Computed values

Crystal & Symmetry & Functional & Remark & Formation energy [eV per atom] & experiment \\
\hline
ordered Sn1.5Si0.5C & P3m1 & DFT (LDA) & doubtful: it includes the strain energy of another functional's geometry & 0.45 & - \\
zirconium(IV) silicate & P2 & SevenNet-l3i5+D3(BJ) (machine-learned potential) & - & -2.94 & ZrSiO4 (zircon, I41/amd): formation enthalpy = -2033.4 kJ/mol \\
Hf3GeO8 & Pm-3m & MACE-MPA-0 (machine-learned potential) & - & -3.00 & - \\
Hf2Nb & P-3m1 & DFT (LDA) & doubtful: it includes the strain energy of another functional's geometry & 0.20 & - \\
ZrHf5N6 & C2/m & LAK & doubtful: it includes the strain energy of another functional's geometry & -1.81 & - \\
SbNbAs2Cl2 & P3m1 & SevenNet-l3i5 (machine-learned potential) & doubtful: it includes the strain energy of another functional's geometry & -0.35 & - \\
Rh6ScC2Se2 & Pm & PET-MAD-S 1.6 (machine-learned potential) & - & -0.21 & - \\
tantalum monoarsenide & Fm-3m & DFT-PBEsol & - & -0.01 & - \\
SiGe2C & P3m1 & DFT (LDA) & doubtful: it includes the strain energy of another functional's geometry & 0.58 & - \\
ordered AlP0.75As0.25 & Amm2 & PBE+D3(BJ) & - & -0.56 & - \\
Al6PAs5 & P3m1 & MACE-MPA-0 (machine-learned potential) & - & -0.50 & - \\
NiPdSi4 & R-3m & DFT-PBEsol & - & -0.35 & - \\